Calculated properties

Compound  Symmetry  System  Functional  Remark  Theoretical bandgap energy [eV]  experimental value
cubic CaTiO3  Pm-3m  -  PBEsol0  -  4.01  CaTiO3 (perovskite): band gap 3.5 eV (approximate value)
ordered GaSe0.75S0.25  P3m1  -  GW (G0W0@PBE)  -  1.92  -
AgAlPt3O8  R3m  +2% equibiaxial strain in (0001)  HSE06@PBE  -  2.67  -
SnMgSeTe  P3m1  -  revPBE  doubtful: the gap is so narrow that the bands may be crossed or inverted  0.11  -
Ga3PSb2  I-4m2  in the unit cell of Ga3AsSb2  DFT-HSE06  -  0.66  -
Sn3PtS8  R-3m  +1.6% equibiaxial strain in (0001)  DFT-r2SCAN  -  1.16  -
SnSi2C3  I-4m2  -1.2% equibiaxial strain in (001)  SCAN  -  1.28  -
ordered Sn0.2Si0.8  C2/m  -  HSE06@PBE  -  0.81  -
AgCuAl2Se4  I-4  in the unit cell of AgCuGa2Se4  SCAN  -  1.36  -
Pb2HgSeTe2  I4mm  -  r2SCAN+rVV10  -  0.00  -
Ge2SiN4  Cc  -0.5% biaxial strain in the (001) plane  DFT-PBEsol  -  2.57  -
Na3CoO3  I-43m  -  DFT-PBE  -  0.69  -